BN (space group F-43m), Ti on B's site, charge 0, spin 1/2, about D2d symmetry, nucleus: B with 4 N at 1.52 to 1.58 Å, 2.62 Å from the atom with the most spin, mean of 8 alike by r2SCAN on HSE06 geometries (remark: in a test radical the isotropic part was over 25% off the all-electron value) -> isotropic ¹¹B hyperfine coupling a 13.6 MHz, axial ¹¹B hyperfine coupling b (A∥ = a + 2b) 1.36 MHz
hafnium orthosilicate (space group I41/amd, no. 141), hydrogen-boron pair (H(i)–B(Si)), charge +1, spin 1/2, about C1 symmetry, nucleus: B with 4 O at 1.41 to 1.58 Å, part of the defect, 1.55 Å from the atom with the most spin by HSE (remark: in a test radical the isotropic part was over 25% off the all-electron value) -> isotropic ¹¹B hyperfine coupling a -19.2 MHz, axial ¹¹B hyperfine coupling b (A∥ = a + 2b) 3.39 MHz
diamond (carbon), beryllium-boron pair (Be(C)–B(C)), charge 0, spin 1/2, about Cs symmetry, nucleus: B with 3 C at 1.53 to 1.54 Å and 1 Be at 2.03 Å, part of the defect, 2.82 Å from the atom with the most spin by r2SCAN on HSE06 geometries (remark: probably depends on the cell's size; in a test radical the isotropic part was over 25% off the all-electron value) -> isotropic ¹¹B hyperfine coupling a -2.74 MHz, axial ¹¹B hyperfine coupling b (A∥ = a + 2b) 1.52 MHz
w-aluminium nitride, hafnium-boron pair (Hf(Al)–B(Al)), charge 0, spin 1/2, about C1 symmetry, nucleus: B with 4 N at 1.58 to 1.71 Å, part of the defect, 3.16 Å from the atom with the most spin by HSE (remark: in a test radical the isotropic part was over 25% off the all-electron value) -> isotropic ¹¹B hyperfine coupling a 54.5 MHz, axial ¹¹B hyperfine coupling b (A∥ = a + 2b) 2.86 MHz
MgO (space group Fm-3m), B on Mg's site next to Sc on Mg's site, charge +1, spin 1/2, about Cs symmetry, nucleus: B with 3 O at 1.53 to 1.54 Å and 3 Mg at 2.53 Å, part of the defect and with the most spin by DD-PBE0 on HSE06 geometries -> isotropic ¹¹B hyperfine coupling a 651 MHz, axial ¹¹B hyperfine coupling b (A∥ = a + 2b) 38.9 MHz, quadrupole coupling eQVzz/h of ¹¹B -1.53 MHz, net spin on the atom (in its Voronoi cell) 0.672 electrons